First-principles data

Q: What does HSE06 give for CaAl2Se4 (P-3m1, no. 164)?
A: The calculated minimum direct band gap is 1.71 eV and the calculated band-gap energy (incl. SOC) is 1.56 eV.

Q: What does HSE06 give for Ba2AgO(PO4) (Pbcm)?
A: The calculated minimum direct band gap is 3.50 eV and the calculated band-gap energy (incl. SOC) is 3.49 eV.

Q: What does HSE06 give for Ba2CdHfO5 (Pnma, no. 62)?
A: The calculated minimum direct band gap is 3.50 eV.

Task: estimate the HSE06 result for Ca2PbHfSi2O10 (P-1, no. 2).
Answer: calculated minimum direct band gap 4.30 eV